Simulation summary

Within DFT (PBEsol), monoclinic intermetallic NbAu₄ (C2/m) is found to have a speed of sound (shear waves, polycrystal) of 1.355 km s⁻¹ and a Debye temperature derived from elastic moduli of 178.3 K.
Within DFT (PBEsol), monoclinic SnGeSi₂O₈ (P2/m) is found to have a speed of sound (shear waves, polycrystal) of 5.098 km s⁻¹ and a Debye temperature derived from elastic moduli of 802.8 K.
Within DFT (PBEsol), tetragonal AgCuBeGeSe₄ (I4̄) is found to have a speed of sound (shear waves, polycrystal) of 2.104 km s⁻¹ and a Debye temperature derived from elastic moduli of 253.9 K.
Within MACE-MPA-0 (machine-learned potential), orthorhombic NaKTl₂Br₄ (sodium potassium thallium bromide) (Cmmm) is found to have a speed of sound (shear waves, polycrystal) of 1.224 km s⁻¹ and a Debye temperature derived from elastic moduli of 123.4 K.
orthorhombic intermetallic YZr₃ (Pmm2) was studied in DFT (PBEsol), where its speed of sound (shear waves, polycrystal) equals 2.559 km s⁻¹ and its Debye temperature derived from elastic moduli equals 293.9 K.
monoclinic Ca₆Se₃S₂ (C2/m) was studied in MACE-MPA-0+D3(BJ) (machine-learned potential), where its speed of sound (shear waves, polycrystal) equals 3.139 km s⁻¹ and its Debye temperature derived from elastic moduli equals 349.2 K.
TaNbAs2 (Pc) was studied in DFT (PBEsol), where its speed of sound (shear waves, polycrystal) equals 3.191 km s⁻¹ and its Debye temperature derived from elastic moduli equals 410.1 K.
Within DFT (PBEsol), tetragonal SnLa₄Se₂S (I4/mmm) is found to have a speed of sound (shear waves, polycrystal) of 2.392 km s⁻¹ and a Debye temperature derived from elastic moduli of 260.2 K.